crystal  symmetry  system  theory  remark  result
tetragonal Al1 Na1 S2  I4₁/amd, No. 141  -  GW (G0W0@PBE)  -  calculated energy band gap 3.35 eV
orthorhombic Mg2 Pb1 Se1 Te2  Imm2, No. 44  -  r²SCAN  -  heat of formation -0.86 eV per atom
cubic double perovskite BYNO  -  under +1.8% shear between [110] and [001]  PBEsol  -  strain energy 1.005 meV per atom; τ 1.187 GPa
tetragonal Cs2 F2 H2 Mg1  I4/mmm, No. 139  under uniaxial strain of +3% in the [001] direction, other dimensions fixed  PET-MAD-S 1.6 (machine-learned potential)  -  strain energy 1.403 meV per atom; uniaxial stress (+ tensile, − compressive) 0.727 GPa
chalcopyrite lithium gallium telluride  -  -  PBE+D3  -  Debye temperature derived from elastic moduli 197.6 K
tetragonal Au2 Cu1 Sb2  I4/mmm, No. 139  -  PET-MAD-S 1.6 (machine-learned potential)  -  heat of formation 0.36 eV per atom
orthorhombic Ag1 Ga1 S1 Se1  I2₁2₁2₁, No. 24  (001) in-plane biaxial strain of -3%, no out-of-plane cell relaxation  PET-MAD-S 1.6 (machine-learned potential)  -  strain energy 17.46 meV per atom; average in-plane stress (tensile positive) -4.348 GPa
cubic Mg1 Ti1  Pm3̄m, No. 221  -  r2SCAN+rVV10  -  calculated energy band gap 0.00 eV
monoclinic magnesium germanium nitride  P2₁/c, No. 14  (010)-plane biaxial strain: +1%  revTPSS  -  CBM effective mass 0.24 mₑ
trigonal Ag2 As1 I1 Pb1  P3m1, No. 156  (0001)-plane biaxial strain: -0.75%  AM05  -  calculated energy band gap 0.42 eV
rhombohedral Bi1 Li4 Nb2 O12 Ta1  R3, No. 146  -3% axial strain in the [0001] direction  PBEsol  doubtful  orientationally averaged effective hole mass (harmonic average) 5.439 mₑ
C15 YIr₂  -  (001)-plane biaxial strain: -1.5%  PBEsol  -  crystallographic density Dx 15.16 g cm⁻³; mean nearest-neighbor separation 2.763 Å; shortest Y–neighbor distance in the first coordination shell 3.069 Å; maximum first-shell bond length around yttrium 3.230 Å; strain component in the direction normal to (001) 1.620 %